Computed values

Formula, System, Functional, Remark, "Coverage-induced shift of the transition-state energy from its clean-surface value, both relative to the gas phase [eV]"
CH₃OH* decomposition to CH₃O* and H* on the (0001) face of ruthenium carrying 2.5 acetylacetonate groups per square nanometer, "1.59 nm² cell, acac: acetylacetonate", rev-vdW-DF2, this method missed its lab check on clean surfaces' barriers; the clean surface's cell may differ in width, -0.21
the reaction HCOOH* → HCO* + OH* on Rh(211) precovered with 1.7 (Cp) per nm², 1.78 nm² cell, rev-vdW-DF2, this method missed its lab check on clean surfaces' barriers; the search may have missed a lower arrangement of the layer; the clean surface's cell may differ in width, -0.01
reaction Ir(cod)(Cp)* → Ir(cyclo[CCHCHCHCH])(cod)* + H* on Ir(211) precovered with 1.6 (Cp) per nm², "1.82 nm² cell, cod: 1,5-cyclooctadiene", optB88-vdW//rev-vdW-DF2, "the same calculation in rev-vdW-DF2 missed its lab check on clean surfaces' barriers; the barrier may be far too high, as the path may not begin at the reactant's lowest pose; the clean surface was searched harder than the layer; the clean surface's value is doubtful; it binds differently on the clean surface", 0.55
bond-breaking step (CH₃)₃CNH₂* → (CH₃)₃CNH* + hydrogen adatom on molybdenum (110) with a preadsorbed CH₂CHCH₂ density of 2.7 nm⁻², cell cross-section 1.12 nm^2, RPBE//rev-vdW-DF2, "the barrier may be too high, as the path starts above the reactants' lowest state", 0.75